Calculated properties

- gaseous TeO(OH), name: hydroxooxotellurium: binary-encounter-Bethe (BEB) theory on Hartree-Fock orbitals with an ωB97M-V threshold (remark: not checked against measurements) electron-impact ionization rate coefficient (Maxwellian electrons, kT = 2 eV) 2.1e-16 m³/s, electron-impact ionization rate coefficient (Maxwellian electrons, kT = 3 eV) 1.5e-15 m³/s, electron-impact ionization rate coefficient (Maxwellian electrons, kT = 5 eV) 9.4e-15 m³/s, electron-impact ionization rate coefficient (Maxwellian electrons, kT = 10 eV) 4.8e-14 m³/s
- Si_2O≡Si• center near the interface in model 2 of HfO₂/SiO₂ on Si(001), 0.5 Å into the Si from interface 4, the lower (001) face of Si against SiO2, total charge 0, reaction: Si• + H2 → Si-H + H: LC-ωPBE (remark: one path at one site in one model; the released atom ends up bonded, not free; the same calculation in HSE06 missed its lab check) forward barrier 1.16 eV, reverse barrier 1.48 eV, reaction energy (final less initial state) -0.31 eV
- polar orthorhombic (Pca21) Hf0.5Zr0.5O2 with Sc on 6.25% of the cation sites and compensating vacancies on 1.56% of the O sites, (001) film at -3% biaxial strain, one quasi-random Hf15Zr15Sc2O63 cell, uniform polarization reversal through the tetragonal structure: r2SCAN+rVV10 (remark: this method missed its lab check; real films switch at far lower fields) intrinsic coercive field from the path's steepest slope (forward) 11.8 MV/cm, intrinsic coercive field from the path's steepest slope (backward) 11.4 MV/cm
- bixbyite In2O3 [Ia-3], N on O's site next to N on O's site, charge +1, spin 1/2, about C2 symmetry, nucleus: O with 4 In at 2.16 to 2.22 Å, 3.44 Å from the atom with the most spin, mean of 2 alike: HSE06 principal ¹⁷O hyperfine value (smallest in size) 1.63 MHz, principal ¹⁷O hyperfine value (middle in size) 2.43 MHz, principal ¹⁷O hyperfine value (largest in size) 3.79 MHz, core-polarization part of the isotropic ¹⁷O hyperfine coupling -0.35 MHz
- the gas-phase dissociative ionization e⁻ + AsEt2 → AsEt⁺ + C2H5 + 2 e⁻: B2GP-PLYP-D3(BJ)//ωB97X-D3(BJ) (remark: not checked against measurements) thermochemical threshold energy at 0 K 10.78 eV
- wurtzite-phase Al₀.₆₇Sc₀.₃₃N in which arsenic occupies 4.17% of the anion positions, fully relaxed, single Al₃₂Sc₁₆N₄₆As₂ SQS: PBEsol static permittivity perpendicular to c (at fixed strain) 10.67, static permittivity along c (at fixed strain) 13.77
- gaseous MoCpBr2, name: dibromo(cyclopentadienyl)molybdenum: ωB97X-D3(BJ) Hirshfeld charge on the Mo atom 0.47 e, Hirshfeld charge on the cyclopentadienyl ligand 0.11 e, Hirshfeld charge on each Br atom -0.29 e, Hirshfeld spin population on the Mo atom 2.46, Hirshfeld spin population on the cyclopentadienyl ligand 0.21, Hirshfeld spin population on each Br atom 0.17
- a-Ta₂O₅ with an OH site density of 4.7 sites/nm², reaction Ru(tmm)(CO)3 → Ru(tmm)(CO)2* + CO (Ru(tmm)(CO)3 = tricarbonyl(trimethylenemethane)ruthenium) at a full inhibitor layer of butanethiol (bound by BuSH + OH* → C4H9S* + H2O; 3.1 per nm²), 1.27 nm² supercell, gas pressure 10 Pa: transition-state theory on HSE06-D3(BJ)//r2SCAN+rVV10 (remark: not checked against measurements; from a constrained structure, not a true saddle; one patch of a glass that a learned potential made; the slab has a lower form; with estimated vibrations) Arrhenius activation energy of the reaction from the adsorbed state (250 °C) 1.83 eV, log10 of the rate constant of the reaction from the adsorbed state in s⁻¹ (250 °C) -4.9, log10 of the reverse rate constant in s⁻¹ (250 °C) 10.6, log10 of the reaction probability per collision (250 °C) -17.0
- a-InGaZnO₄ (low density, 5.53 g/cc), O atom (bonded to 2 In and 1 Ga; 3.12 Å from the defect) at interstitial H (charge -1; as a hydroxyl; nearest metals Ga at 2.6 Å, Ga at 2.7 Å, Zn at 2.8 Å, In at 2.9 Å and In at 3.0 Å): HSE06 on r2SCAN geometries (remark: such values missed their lab check; a learned potential made the glass; metals trap two of the electrons, and in HSE06 such forms are almost never as stable as charge +1; includes a lasting rearrangement of the glass) quadrupole coupling C_Q of ¹⁷O 3.95 MHz
- (111) face of bare gold, ordered monolayer of the thiol C8H18S (R-SH → RS* + ½ H2, R = octyl), molecules packed at 3.92 per nm², 2 to a cell: r2SCAN+rVV10 on rev-vdW-DF2 geometries (remark: not checked against measurements; without the herringbone reconstruction) work function of the uncoated surface 5.30 eV
- zinc-blende GaAs [F-43m], As on Ga's site next to a vacancy of Ga, in its lowest form at each charge: HSE06 change in formation energy at a hydrostatic volume change of -1.5% (charge 0) -97 meV, change in formation energy at a hydrostatic volume change of +1.5% (charge 0) 76 meV, change in formation energy at -2% biaxial strain in the (001) plane in the most favourable orientation (charge 0) -239 meV, change in formation energy at +2% biaxial strain in the (001) plane in the most favourable orientation (charge 0) 72 meV, change in formation energy at -1% strain under uniaxial stress along [110] in the most favourable orientation (charge 0) -71 meV, change in formation energy at +1% strain under uniaxial stress along [110] in the most favourable orientation (charge 0) 2 meV
- H-terminated Si(111) with one H per top-layer Si atom, etch step (*Si)GeCl3 + H(g) → *Si• + GeHCl3(g) (H• breaking the last Ge-Si back bond, from the Ge side), surface area of 1.15 nm² per cell: r2SCAN+rVV10 (remark: this method missed its lab check on barriers; semilocal DFT tends to lower or remove radicals' barriers; the saddle covers only a later part of the step) transition-state energy (relative to the separated reactants) -0.21 eV
- aqueous cleavage of the Si-O bond of Si(OH)3-OAl(OH)3⁻ (a cluster model of a silicate of Al) by acid hydrolysis with H3O⁺, microsolvated by 3 extra waters, 1 mol/L etchant, associative route: ωB97M-V/C-PCM//B3LYP-D4 (remark: this method missed its lab check; in ωB97M-V/SMD it lies below a neighboring minimum, so is no barrier from that side; includes the metal's uptake of water; the metal may hold too few waters; forms with a further bridge, which can be much lower, were left out) Gibbs energy of the first transition state relative to the separated reactants (Si-O forms and H transfer, 25 °C) 24.1 kJ/mol, Gibbs energy of the third transition state relative to the separated reactants (Si-O breaks and H transfer, 25 °C) 34.2 kJ/mol
- low quartz (silicon(IV) oxide), nitrogen-for-oxygen substitution complexed with copper in an interstitial position, charge +2, spin 1, about C1 symmetry, nucleus: Cu with 1 N at 1.85 Å and 2 O at 1.91 to 2.21 Å, part of the defect, 1.85 Å from the atom with the most spin: PBEsol on HSE06 geometries (remark: transition-metal guests' couplings missed their lab check; the orbital term is left out, and may be large) axial ⁶³Cu hyperfine coupling b (A∥ = a + 2b) 103 MHz
- SiI₂OH surface species on tetragonal MoSi₂(110) with Mo and Si in the outermost layer: RPBE//rev-vdW-DF2 (remark: the same calculation in rev-vdW-DF2 missed its lab check) formation energy (against H2O(g), SiH4(g), HI(g) and H2(g)) -3.26 eV
- gaseous IrCp(CO)(py), name: carbonyl(cyclopentadienyl)(pyridine)iridium: ωB97M-V without VV10//ωB97X-D3(BJ) (remark: not checked against measurements) mean static electronic polarizability 26.1 Å³